DFT results

[WC] γ-trisilicon tetranitride (Fd-3m, cubic) (remark: doubtful: it includes the strain energy of another functional's geometry): energy relative to the P63/m phase = 91.30 meV atom⁻¹